Calculated properties

## a free-standing (101) film of 4 cation layers cut from anatase (I41/amd) TiO2, 2×1 cell, with 1 H2O taken up on each face per 39 Å² cell
r²SCAN+rVV10 results
remark: not checked against measurements; these methods wrongly put other TiO2 phases below rutile
excess energy over bulk rutile (space group P42/mnm) and isolated H$_2$O at 0 K: 121.0 meV per cation
energy of the bulk counterpart above bulk rutile (P42/mnm): -4.3 meV per cation